Calculated properties

According to PBEsol, the (001) surface of Fe8Sn in I4/mmm (7.1 Å film) has an electron work function of 4.71 eV.
At the HISS level, a Re_W center (next to 3 Mo, 2 Nb and 3 W) in ordered NbW2.5Mo2.5 in C2/m (x_Re = 6.67%) shows a D(E) averaged from about 0.4 eV below to about 0.4 eV above EF of 0.332 states/eV per atom.
According to HSE06, a neutral Zn_N center in AcZn2VN4 in I-42m (32-atom host supercell) (remark: doubtful) has a computed widest DOS gap near the Fermi level EF of 0.597 eV.
At the LDA level, As substituting for O (site 2 of 2) in Mn3B2O6 in Pnnm (1 in 24) (remark: not the ground state) shows a net μ_spin per cell of 59 μ_B and a largest on-site spin moment of 4.843 μ_B.
According to r2SCAN, Re substituting for Mo (14-fold site) in Ta2Mo3 in I4/mmm (1 in 15) has a length of lattice vector a of 3.195 Å, a c-axis lattice parameter of 16.07 Å, a mean dopant–neighbour distance over the 14 closest atoms of 2.945 Å and a relative change in mean atomic volume of -0.235 %.
According to r2SCAN, ScHfRuCo in F-43m (remark: doubtful: the cells may be in different spin or electronic states, so their differences needn't come from the stated change) has a length of lattice vector a of 6.336 Å.
According to r2SCAN, Au5Cu4Ge in P4/mmm has a mean atomic volume of 15.2 Å3/atom.
According to HSE03, Cu2MnGaSe4 in I-42m has a largest on-site spin moment of 4.291 μ_B.
According to PBEsol, MgLaPd4In2 in R-3m has a D(E) averaged from about 0.4 eV below to about 0.4 eV above EF of 0.504 states/eV per atom.
At the v2-sregTM level, a neutral V_Sn center (10-fold site) in Yb5Sn3 in I4/mcm (32-atom host supercell) (remark: doubtful) shows a D(E) averaged from about 0.4 eV below to about 0.4 eV above EF of 0.550 states/eV per atom.
According to r2SCAN, ordered Cd0.375Zn0.625Se0.5Te0.5 in R3m has a length of lattice vector a of 4.275 Å and a c-axis lattice parameter of 84.69 Å.
According to HSE06, the AgCuNiSn(010) surface in P2_1/m (4.3-Å-thick slab) has a D(E) averaged from about 0.2 eV below to about 0.2 eV above EF of 0.443 states/eV per atom.